Simulation summary

GGA-PBEsol gives Ba$_{2}$WMoO$_{8}$ (I-4) a shear modulus (VRH average) of 25.27 GPa, a Hill-averaged Young's modulus of 66.88 GPa, a second-order elastic constant C$_{11}$ of 97.62 GPa, a second-order elastic constant C$_{12}$ of 57.58 GPa, a second-order elastic constant C$_{13}$ of 44.59 GPa and a second-order elastic constant C$_{33}$ of 84.05 GPa.

SevenNet-0 (machine-learned potential) gives W$_{7}$Ru (C2/m) a shear modulus (VRH average) of 30.05 GPa, a Hill-averaged Young's modulus of 87.29 GPa, an isotropic Poisson ratio (VRH) of 0.453, a polycrystalline longitudinal elastic wave velocity v$_{l}$ of 4.384 km s⁻¹, a shear sound speed (polycrystalline) of 1.292 km s⁻¹ and a Debye temperature from elastic constants of 174.0 K.

PET-OMAD-S (machine-learned potential) gives Mo$_{2}$GaC (P-6m2) a shear modulus (VRH average) of 117.7 GPa, a Hill-averaged Young's modulus of 298.2 GPa, a second-order elastic constant C$_{11}$ of 349.8 GPa, a second-order elastic constant C$_{12}$ of 161.2 GPa, a second-order elastic constant C$_{13}$ of 122.7 GPa and a second-order elastic constant C$_{33}$ of 402.0 GPa.

GGA-PBEsol gives Mg$_{2}$La$_{3}$In (Cmmm) a shear modulus (VRH average) of 21.12 GPa, a Hill-averaged Young's modulus of 53.96 GPa, a directionally averaged bare plasma frequency of 2.871 eV, a ⟨ρλ⟩ (orientational average) of 18.49 10⁻¹⁶ Ω m², an isotropic Poisson ratio (VRH) of 0.277 and a polycrystalline longitudinal elastic wave velocity v$_{l}$ of 3.561 km s⁻¹.